Computed values

With r²SCAN, we obtain for Rh2VAl (P4/mmm) an avg. spin mag. moment per V (own + induced) of 1.05 μ_B. Calculations on TiAgIn2 (P4/mmm) with r²SCAN yield a C_abs/V of a small sphere in water (400–700 nm) of 11 μm²/μm³ and a C_abs/V of a small sphere in water (700–1350 nm) of 5.2 μm²/μm³. Calculations on Kurrol's salt KPO3 with r²SCAN yield a b-axis hole effective mass of 14 m₀. Calculations on TiNiCuIn (F-43m) with r²SCAN yield a reflectance (λ = 450 nm) of 42 %, a reflectance (λ = 550 nm) of 45 %, a reflectance (λ = 633 nm) of 42 % and a reflectance (λ = 650 nm) of 43 %.